Crystal & Space group & Case & Theory & Remark & Result \\
\hline
InGaZnO4 & P2/m & interstitial Ga, Ga and Zn ordered in rows, charge +1, on the In site with 6 O at 2.15 to 2.21 Å & r2SCAN meta-GGA & such values missed their lab check; metastable, as the same atoms form a lower defect & mean initial-state O 1s binding energy shift of 2 atoms at 2.3 Å from the defect centre, relative to the pristine crystal 0.55 eV; defect-induced change in the 1s binding energy of one oxygen atom 2.4 Å from the center of the defect (initial-state model, relative to the perfect crystal) 0.55 eV; mean initial-state O 1s binding energy shift of 2 atoms at 2.5 Å from the defect centre, relative to the pristine crystal 0.33 eV; defect-induced change in the 1s binding energy of one oxygen atom 2.6 Å from the center of the defect (initial-state model, relative to the perfect crystal) 0.34 eV; defect-induced change in the 1s binding energy of one oxygen atom 3.1 Å from the center of the defect (initial-state model, relative to the perfect crystal) 1.09 eV; defect-induced change in the 1s binding energy of one oxygen atom 3.3 Å from the center of the defect (initial-state model, relative to the perfect crystal) 1.00 eV \\
(101)-oriented alpha-cristobalite SiO$_2$ with 4.9 Q3 Si-OH surface sites per nm² & - & band of the umbrella of CH3 bonded to C (one mode per cell) at the reacting site after the step O-H* + Si(nPr)Cl3 → O-Si(nPr)Cl2* + HCl, 1.6 nm² surface cell & rev-vdW-DF2 & such values missed their lab check in r2SCAN+rVV10; the product may have lower forms & band position (harmonic approximation) 1359 cm^-1 \\